{"formula": "initially clean Si(100)-p(2×2) buckled-dimer surface with F at a coverage of 13.5 × 10¹⁴ cm⁻²", "case": "one impact of a neutral 25 eV Kr atom, incidence along the normal, b = 1.30 Å to F at height 0.8 Å above the top and b = 1.50 Å to F at height 0.6 Å above the top, aimed 0.1 Å from the highest Si atom, slab at 0 K, depths referenced to the host's highest atom, positive below, negative above", "xc": "r2SCAN molecular dynamics", "remark": "one trajectory, not a mean", "kinetic energy of the slab (at 337.8 fs) [eV]": 6.36, "kinetic energy of the slab (at 547.8 fs) [eV]": 4.73}
{"formula": "surface-hydroxylated α-Al₂O₃(0001) with both non-bridging (5.1 nm⁻²) and bridging (5.1 nm⁻²) OH", "case": "band of the antisymmetric Al-O stretch of OH bonded to three Al (mixed with the bend of OH bonded to Al; motion of the slab's own bonds; 9 modes per cell), cell covering 1.4 square nanometres", "xc": "r2SCAN+rVV10", "mean length of the stretching bonds [Å]": 1.846, "Cartesian force constant between the bond's two atoms (along the bond) [eV/Å²]": 8.5, "share of the named motion in the band [%]": 73}
{"formula": "O vacancy plus added H and F near the interface between amorphous Al₂O₃ and the amorphous SiO₂ beneath it", "case": "1.2 Å from interface 1 on the amorphous Al₂O₃ side", "xc": "DFT (r2SCAN)", "remark": "one site in one model; a nearby site is lower; a lower state of another sort isn't counted; includes a wider rearrangement of the stack; a lower structure may be missing; not checked against measurements", "passivation reaction energy (negative if exothermic) exchanging atoms with H2 molecules and F2 molecules (Fermi level at mid-gap of amorphous Al2O3) [eV]": -6.09, "passivation reaction energy (negative if exothermic) from HF (Fermi level at mid-gap of amorphous Al2O3) [eV]": -3.27}
{"formula": "aqueous cleavage of the Si-Si bond of SiF-Si at a corner of a ten-atom cage cut from silicon and capped with H, as on a (111) face (a cluster model of silicon) by water (helped by NH3)", "case": "1 M etchant, 3 more waters treated explicitly, associative channel", "xc": "LC-ωPBE-D3(BJ)/SMD//B3LYP-D4", "remark": "this method missed its lab check", "Gibbs energy barrier at 25 °C (largest rise from the reactants or any minimum reached first) [kJ/mol]": 62.8, "log10 of the Eyring rate per bond in s⁻¹ (25 °C, 1 mol/L of etchant)": 1.8}
{"formula": "ruthenium monoaluminide (RuAl)", "sg": "Pm3̄m", "case": "nickel atoms randomly occupying ruthenium lattice sites, 24% of Ru sites, equivalent to 11.8 per 100 total lattice sites", "xc": "DFT (PBEsol)", "density of states at the Fermi level [states/(eV atom)]": 0.56}
{"formula": "carbon (C)", "sg": "Fd3̄m", "case": "lithium on a lattice site (Li_C), charge -1, spin 1, about Cs symmetry, nucleus: C with 4 C at 1.53 to 1.55 Å, 2.38 Å from the atom with the most spin, mean of 2 alike", "xc": "hybrid DFT (HSE06)", "principal ¹³C hyperfine value (smallest in size) [MHz]": 11.0, "principal ¹³C hyperfine value (middle in size) [MHz]": 11.2, "principal ¹³C hyperfine value (largest in size) [MHz]": 18.0, "core-polarization part of the isotropic ¹³C hyperfine coupling [MHz]": -2.17}
{"formula": "ordered Hf₀.₅Zr₀.₅O₂", "sg": "Pc", "case": "carbon–titanium complex (C_O–Ti_Hf), polar orthorhombic phase, Hf and Zr in alternate (001) planes, charge -1, spin 1/2, on the O site with 2 Hf and 1 Zr at a mean 2.11 Å, about C1 symmetry, nucleus: Zr with 6 O at 2.03 to 2.32 Å and 1 C at 2.27 Å, 2.27 Å from the atom with the most spin", "xc": "DD-PBE0 on HSE06 geometries", "remark": "hardly checked against measurements for such a metal; this charge is never the stable one; the isotropic part is numerically unsure by about 3 MHz; the isotropic part lacks core polarization", "isotropic ⁹¹Zr hyperfine coupling a [MHz]": -1.22}
{"formula": "ordered Ga₀.₈₇₅Al₀.₁₂₅As", "sg": "F4̄3m", "case": "substitutional titanium impurity at the gallium site (Ti_Ga), ordered alloy, 24g site with 4-fold As coordination, mean distance 2.46 Å, atoms exchanged with the pure elemental phases", "xc": "rev-vdW-DF2 with HSE06 band edges", "remark": "not checked against measurements", "formation energy with Fermi level in mid gap [eV]": 0.69, "most stable charge with Fermi level in mid gap [e]": 1}
{"formula": "Ce-substituted Pbca HfO₂ (antipolar orthorhombic), Ce/(all cations) = 12.5%", "case": "coherent with the (001) plane of the polar phase at 0% biaxial strain, in its own most stable orientation, one SQS supercell (Hf₂₈Ce₄O₆₄)", "xc": "DFT-LDA", "remark": "not checked against measurements", "shortest edge of the pseudocubic cell [Å]": 5.032, "middle edge of the pseudocubic cell [Å]": 5.048, "longest edge of the pseudocubic cell [Å]": 5.218}
{"formula": "vacancy-compensated Zn-doped Pca2₁ Hf₀.₅Zr₀.₅O₂, Zn on 3.12% of cation sites and vacancies on 1.56% of O sites", "case": "coherent with the (111) plane of the polar phase at +2% biaxial strain, in its own most stable orientation, one SQS supercell (Zr₁₆Hf₁₅ZnO₆₃)", "xc": "r2SCAN+rVV10", "volume per cation site [Å³]": 34.32, "mean in-plane stress (positive if tensile) [GPa]": 6.7}
{"formula": "a shorted capacitor of tetragonal (P4mm) PbZr0.5Ti0.5O3 (001) between Al(001) electrodes", "case": "16 cation planes thick, ending in (Zr,Ti)O2 below and PbO above, ordered alloy, fcc Al strained to fit the film, abrupt single-domain model, polarized toward the top interface", "xc": "PBEsol on r2SCAN+rVV10 geometries", "remark": "the same calculation in HSE06 missed its lab check; an electrode reconstructed; carriers spilled into the film in r2SCAN+rVV10, so barriers and fields reflect a pinned band edge, not the interface", "electron barrier (interface that the polarization points away from) [eV]": -0.21, "electron barrier (interface that the polarization points toward) [eV]": 0.66, "hole barrier (interface that the polarization points away from) [eV]": 2.59, "hole barrier (interface that the polarization points toward) [eV]": 1.72}
{"formula": "uncovered (0001) face of ruthenium", "case": "band of the antisymmetric C-H stretch of CH3 bonded to three Ru (6 modes per cell) at the reacting site after the step AlMe2* → AlMe* + Me* (earlier: AlMe3 monomer dissociates at its bond to Me), cell covering 1.0 square nanometres", "xc": "r2SCAN+rVV10", "remark": "one Me had left the Al atom beforehand, which the equation doesn't show; the product may have lower forms", "mean length of the stretching bonds [Å]": 1.116, "Cartesian force constant between the bond's two atoms (along the bond) [eV/Å²]": 24.8}
{"formula": "splitting of H₂* into 2 H* on CoAl(110) terminated by both Al and Co, with N(CH₃)₂ precoverage of 3.3 per nm²", "case": "0.91 nm² of surface per periodic cell", "xc": "r2SCAN+rVV10//rev-vdW-DF2", "remark": "the same calculation in rev-vdW-DF2 missed its lab check on clean surfaces' barriers; the saddle is mainly another motion than the bond's breaking; the slab's lower magnetic state isn't used; the clean surface's value is doubtful", "energy of the transition state less that on the clean surface, both relative to the gas [eV]": 0.00}
{"formula": "CH₃CH₂CH₂C(ads) → CH₃CH₂CHC(ads) + H(ads) on the Rh(100) surface", "xc": "harmonic transition-state theory on r2SCAN+rVV10//rev-vdW-DF2", "remark": "the same calculation in rev-vdW-DF2 missed its lab check on barriers", "log10 of the forward rate constant in s⁻¹ (200 °C)": 8.2, "log10 of the forward rate constant in s⁻¹ (300 °C)": 9.1, "log10 of the forward rate constant in s⁻¹ (400 °C)": 9.8, "log10 of the backward rate constant in s⁻¹ (300 °C, per site at unit coverages)": 7.2}
{"formula": "F on O's site in amorphous In-Ga-Zn oxide (In:Ga:Zn = 3:1:2)", "case": "at an O site originally bonded to In at 2.08 Å, In at 2.16 Å, In at 2.20 Å, In at 2.28 Å", "xc": "DFT (r2SCAN)", "remark": "a learned potential made the glass; not checked against measurements; one site in one model", "Fermi level, counted upwards from the conduction band minimum, at which the ion takes two electrons and parts into a neutral O vacancy and a distant ion (charge +1) [eV]": 0.60}
{"formula": "amorphous Ga-Zn oxide (Ga:Zn = 2:1)", "case": "O atom (bonded to 3 Ga at 1.86 to 1.92 Å), defect-free, quenched sample 5", "xc": "r2SCAN with semicore states", "remark": "such values missed their lab check; a learned potential made the glass", "quadrupole coupling C_Q of ¹⁷O [MHz]": 5.29}